| Compound | Symmetry | Case | Functional | Remark | Result |
|---|---|---|---|---|---|
| Be2Si2P3Sb | C2 | - | HSE06 | - | theoretical minimum direct band gap 1.466 eV; directionally averaged hole effective mass (harmonic mean) 0.271 m_e |
| C6H4FNO2 | P-1 | at 1.5 GPa | M08-HX | - | theoretical minimum direct band gap 7.445 eV |
| BiO₃Sr | P2₁/c | shear strain of +1.5% between the [100] and [010] directions | HSE06 | - | theoretical minimum direct band gap 2.223 eV; ΔE vs. the undeformed cell 0.715 meV per atom; shear component of the stress tensor 0.990 GPa |
| F₃HLi₄ | Pm3̄m | - | evGW0@PBEsol | - | theoretical minimum direct band gap 11.16 eV |
| KLiNb2S6 | R3 | +2% biaxial strain in the (10-10) plane | r²SCAN-L | - | theoretical minimum direct band gap 1.467 eV |
| AlInN₅Sc₃ | R3m | under 2 GPa | PBEsol | - | theoretical minimum direct band gap 1.563 eV |
| AlSe₂ | P1̄ | - | LDA | - | theoretical minimum direct band gap 0.730 eV |
| C6H2Cl2Te4 | P21/c | - | HSE06+D3(BJ) | doubtful | theoretical minimum direct band gap 0.813 eV |